First-principles data

Q: What does r²SCAN give for FePdRh (space group I4mm, #107)?
A: The ΔH_f is -0.10 eV atom⁻¹.

Task: estimate the r2SCAN+rVV10 result for C₁₀H₂₂O₂ (space group P2₁/c, #14).
Answer: ΔH_f -0.29 eV atom⁻¹